When tungsten incorporated on aluminum sites at the Σ9 symmetric tilt GB (plane (221), rotation axis [1-10]) in CsCl-type NiAl (4.06 solute atoms per nm²) is calculated with r2SCAN meta-GGA (remark: a lower structure may exist), the shortest W-Ni distance is 2.45 Å, the shortest W-Al distance is 2.69 Å, the Bader charge of the W solute is 0.09 e and the expansion normal to the boundary, relative to the clean one is -0.06 Å.